Calculated properties

## MgAl<sub>2</sub>O<sub>4</sub> spinel (space group Fd-3m), Y<sub>Al</sub>, each chemical potential set to the energy per atom of the pure element
rev-vdW-DF2 with HSE06 band edges results
remark: not converged with the cell's size; not checked against measurements
E<sub>form</sub> (E<sub>F</sub> at midgap): 0.94 eV
stable charge state q at midgap E<sub>F</sub>: 0.00 e

## SiO<sub>2</sub>(101) (α-cristobalite, 4.9 single silanols/nm²), band of the O-H stretch of hydrogen-bonded OH bonded to Si (mixed with the O-H stretch of weakly hydrogen-bonded OH bonded to Hf and Si; the lower in wavenumber of 2 such; one mode per cell) at the reacting site after the step O-HfCl3* + HCOOH → O-HfCl2(O2CH)* + HCl (earlier: HfCl4 binds at O-H and loses Cl as HCl), cell area 1.6 nm²
r2SCAN+rVV10 results
remark: the product may have lower forms
average length of the stretching bonds: 0.971 Å
Cartesian IFC between the bonded atoms in the bond direction: 44.6 eV/Å²
band composition (share of the assigned motion): 60 %
hydrogen-bonding distance r(H···O): 1.82 Å

## a-InZnO (In:Zn = 5:1), hydroxyl's O at an O vacancy holding two H (charge +2)
LAK ΔSCF on r2SCAN geometries results
remark: a learned potential made the glass; some sites include a lasting rearrangement of the glass
O 1s binding energy shift scatter (1σ, 7 sites): 0.29 eV

## Si(110), with one F on each top Si atom, etch step F(g) → F (on its neighbour Si), with the surface's Si-Si parted (the first reaction of F• near the Si-Si chain bond of (*Si)(*SiF)2SiF), 1.25 nm² cell
HSE06-D3(BJ)//r2SCAN+rVV10 with a ωB97M-V cluster correction results
remark: not checked against measurements
reaction energy ΔE<sub>r</sub> from the isolated reactants to the product: -3.45 eV

## SiO<sub>2</sub> on the (110) surface of Si<sub>0.75</sub>Ge<sub>0.25</sub> constrained in plane to the silicon lattice, Si dangling bond (backed by three Si, a centre of the Pb family) with N in place of the Si (charge 0; 1.2 Å into the Si0.75Ge0.25 from the interface; nearest its centre are N at 0.0 Å, Si at 1.8 Å and Si at 1.8 Å) in a stack
PBEsol on HSE06 geometries results
remark: atoms' shifts narrowly missed their lab check; one small model of the interface
average initial-state Si 2p BE shift due to the defect for the 2 atoms in the lower-valued of 2 groups 1.8 Å from its center: 0.76 eV
initial-state Si 2p core-electron binding energy shift (ΔCEBE) induced by the defect on one atom lying 1.8 Å from its centre, the higher in value of 2 classes at that radius: 0.82 eV
defect-induced initial-state O 1s binding-energy shift averaged over 2 atoms 2.9 Å from the defect center: 0.16 eV
defect-induced initial-state ΔE<sub>B</sub>(Si 2p) for one atom at a distance of 3.4 Å from the defect center: -0.05 eV
defect-induced initial-state Ge 2p binding-energy shift averaged over 2 atoms 3.4 Å from the defect center: -0.08 eV
defect-induced initial-state ΔE<sub>B</sub>(Si 2p) for one atom at a distance of 3.6 Å from the defect center: 0.11 eV

## pristine Mo(110), one impact of a neutral 35 eV Ar atom, launched straight down at a 0 K slab, toward a spot 0.1 Å from the middle of the widest space between top atoms, on a line 1.56 Å from one top Mo and 1.72 Å from a second, depths counted down from the highest host atom, negative values lying above it
r2SCAN molecular dynamics results
remark: one trajectory, not a mean
increase in potential energy at t = 1 fs: -0.03 eV
increase in potential energy at t = 6 fs: 0.04 eV
increase in potential energy at t = 11 fs: 0.40 eV
increase in potential energy at t = 16.1 fs: 1.58 eV
increase in potential energy at t = 21.3 fs: 5.42 eV
increase in potential energy at t = 27.1 fs: 14.84 eV

## HfF<sub>4</sub>(-111) slab, reaction Hf* + 4 F* + 2 SiH4(g) → Hf vacancy + HfH2F2(g) + 2 SiH3F(g) at a top Hf atom (originally bonded to 6 F), 1.78 nm² surface cell
RPBE//r2SCAN+rVV10 results
remark: r2SCAN+rVV10 missed its lab check on which materials etch
overall reaction energy per removed atom: 3.38 eV

## reaction Ru(CH3)Cp(CO)2* + O* → Ru(CH2)Cp(CO)2* + OH* on Ru(0001) precovered with 10.1 O per nm², surface cell area 1.59 nm²
harmonic transition-state theory on optB88-vdW//rev-vdW-DF2 results
remark: the same calculation in rev-vdW-DF2 missed its lab check on clean surfaces' barriers; the barrier may be too high, as the path starts above the reactants' lowest state; may be too fast, as any rise to the separated fragments isn't counted
log10 of the forward rate constant in site⁻¹ s⁻¹ at 200 °C and unit coverages: -1.4
log10 of the forward rate constant in site⁻¹ s⁻¹ at 300 °C and unit coverages: 1.5
log10 of the forward rate constant in site⁻¹ s⁻¹ at 400 °C and unit coverages: 3.5